First-principles data

GaAu2MgSr (101) surface (I-4m2), outermost layer a half-occupied layer of Sr, subsurface Mg and, on the other side, outermost layer a half-occupied layer of Sr, subsurface Ga; r²SCAN; mean surface energy 0.93 J/m²; mean tensile surface stress averaged over directions 0.3 N/m